DFT results

reaction CH3C(N)CH2O* + O* → CH3C(N)CHO* + OH* on the Cu(111) surface by r2SCAN+rVV10//rev-vdW-DF2 (remark: the same calculation in rev-vdW-DF2 missed its lab check) => energy barrier measured from the isolated adsorbed reactants 0.88 eV
the aqueous cleavage of the Si-C bond of Si(OH)3-CH2SiH3 (a cluster model of SiC or SiCO) by HF with H3O⁺, 3 further explicit waters, etchant at 1 mol/L, its parts already together, dissociative path by ωB97M-V/C-PCM//B3LYP-D4 (remark: this method missed its lab check; the change with temperature is unreliable) => log10 of the reaction rate per bond in 1/s from the Eyring equation at 80 °C with the preassociated etchant complex at 1 M -11.1
a 2-atom Ag cluster on bare Ge(100), with buckled dimers (p(2×2)), lowest heaped or upright form by r2SCAN+rVV10 (remark: an atom lies within the surface) => minimum Ag-Ag interatomic distance in the cluster 2.71 Å, shortest distance to a surface Ge atom 2.47 Å, net Bader charge of the cluster 0.13 e, Hirshfeld net spin population N↑ − N↓ of the cluster 0.0 μB, energy to detach the cluster from the support with its shape held frozen (positive if bound) 2.72 eV
interstitial chlorine in amorphous indium gallium oxide (In:Ga = 3:1), at a site where it rests at charge -1 as a chloride ion, with Cl bonded to In at 2.47 Å, In at 2.64 Å, Ga at 2.69 Å, Fermi level at the conduction band minimum, against ½Cl2 by r2SCAN (remark: a learned potential made the glass; not checked against measurements; one site in one model) => E_form, charge state -1 0.37 eV
cubic ruthenium monoaluminide (RuAl) (space group Pm-3m), Mo at the Al position (Mo_Al), rich limits set by the pure elements or spontaneous vacancies, ignoring other compounds by RPBE on r2SCAN geometries (remark: not checked against measurements) => defect formation energy of dissolved Mo, Ru-rich chemical potentials, bulk Mo reference -0.65 eV, defect formation energy of dissolved Mo, Al-rich chemical potentials, bulk Mo reference 0.62 eV
MoO2Cl2* → MoO2Cl* + Cl* on Mo(321) by optB88-vdW//rev-vdW-DF2 (remark: the same calculation in rev-vdW-DF2 missed its lab check; it probably has a faster way to split; no saddle, as the path falls straight to the products) => barrier along the proposed path, relative to the adsorbed reactant 0.21 eV, barrier along the proposed path, relative to the gas-phase reactant -5.89 eV
amorphous InGaZnO4 cooled from the melt at 270 K/ps, O atom (bonded to 2 In, 1 Ga and 1 Zn; 3.66 Å from the defect) at an O vacancy (charge 0; the missing O was bonded to 2 In and 1 Ga; nearest metals In at 1.7 Å, In at 1.8 Å, Ga at 2.4 Å, Ga at 3.5 Å and In at 3.7 Å) by r2SCAN (remark: such values missed their lab check; a learned potential made the glass; includes a lasting rearrangement of the glass) => NQCC C_Q for ¹⁷O 2.16 MHz, η_Q 0.46
SiHCH2CHCH2/CoSi(100) with mixed Co/Si termination by rev-vdW-DF2 => Si–H bond distance in the adsorbate 1.74 Å
8-formula-unit SrTiO3 perovskite supercell with 4 Ba substituted for Sr, one quasi-random cell, (001) film clamped to the lattice of SrVO3, space group P42mc by PBEsol (remark: not checked against measurements; for one orientation of the dopants) => strain energy referenced to the fully relaxed, stress-free cell 92.5 meV per formula unit, ½(σ_11 + σ_22) in the film plane (positive when tensile) -7.3 GPa, biaxial epitaxial strain η (negative = compressive, positive = tensile) -3.31 %
beta-trisilicon tetranitride, P at the N position (P_N), 6h N site, charge +1, 1 unpaired electron, no free-carrier scattering, 1e20 defects/cm³ by r2SCAN + T-matrix and Boltzmann transport (remark: this method missed its lab check on dopants that give free carriers; the defect's scattering is probably a little low; leaves out scattering by the defect's spin or reorientation; this method makes the pure crystal's conductivity far too high) => ⟨τ_ph-def⁻¹⟩ at 2 THz (IFC perturbation only) 2.0 ns⁻¹, ⟨τ_ph-def⁻¹⟩ at 3 THz (IFC perturbation only) 56 ns⁻¹, ⟨τ_ph-def⁻¹⟩ at 4 THz (IFC perturbation only) 180 ns⁻¹, ⟨τ_ph-def⁻¹⟩ at 6 THz (IFC perturbation only) 110 ns⁻¹, ⟨τ_ph-def⁻¹⟩ at 8 THz (IFC perturbation only) 120 ns⁻¹, ⟨τ_ph-def⁻¹⟩ at 12 THz (IFC perturbation only) 110 ns⁻¹
Cl-covered Si(001)-2×1, reaction PH3(g) + Cl* → PH2* + HCl(g) (exchange with a surface group; the two bonds swap partners) at a surface Si atom, 2.36 nm² cell by RPBE//r2SCAN+rVV10 (remark: not checked against measurements) => activation barrier relative to the adsorbed state 1.65 eV, ΔE‡ measured from the infinitely separated reactants 1.72 eV, reverse reaction barrier measured from an intermediate 0.08 eV
gaseous Ti(SiH2Cl)(CH3)Cl2 by ωB97X-D3(BJ) => permanent dipole moment 3.23 D
O-site vacancy in amorphous quaternary In–Ga–Zn–O, In:Ga:Zn = 2:3:1, 174-atom sample no. 4, Fermi level at the conduction band minimum, against ½O2 by HSE06 (remark: a learned potential made the glass; not checked against measurements; corrected for the glass's own relaxation) => formation energy of the most favorable site in the +2 charge state 2.39 eV
gas-phase reaction Al(EtCp)I2 → AlHI2 + cyclo[C(CHCH3)CHCHCHCH] by r2SCAN+rVV10//PBE0-D3(BJ) (remark: the same calculation in ωB97M-V missed its lab check on main-group barriers; the saddle lies below the separated products; a bond opens before this saddle, over an unknown barrier) => activation enthalpy at 298 K (one step) 165.0 kJ/mol
an isolated pair of neutral He and Ca atoms, lowest electronic state found, head-on collision, by centre-of-mass energy by scalar-relativistic CCSD(T) (remark: not checked against measurements) => distance of closest approach r_0 at E = 1 eV 1.898 Å, distance of closest approach r_0 at E = 3 eV 1.511 Å, distance of closest approach r_0 at E = 10 eV 1.175 Å, distance of closest approach r_0 at E = 30 eV 0.862 Å, distance of closest approach r_0 at E = 100 eV 0.558 Å, distance of closest approach r_0 at E = 300 eV 0.3672 Å
aniline adsorbed on α-cristobalite SiO2(101) with 4.9 F per nm², coverage 0.61 per nm², intact by RPA@PBEsol//r2SCAN+rVV10 (remark: not checked against measurements) => adsorption energy, defined as E(adsorbate/surface) − E(surface) − E(free adsorbate) -0.35 eV